compound  case  functional  remark  log10 of the prefactor of the reaction from the adsorbed state in s⁻¹ at 250 °C  log10 of the rate constant from the adsorbed state in s⁻¹ at 250 °C
hydroxylated monoclinic ZrO2(-111), with 4.5 bridging OH per nm²  reaction Mo(MeCp)(CO)2(NO) → Mo(MeCp)(CO)(NO)* + CO (Mo(MeCp)(CO)2(NO) = dicarbonyl(methylcyclopentadienyl)(nitrosyl)molybdenum), 1.33 nm² cell, gas at 10 Pa  transition-state theory on r2SCAN+rVV10  this method missed its lab check on sticking probabilities; a lower path may exist  12.9  4.0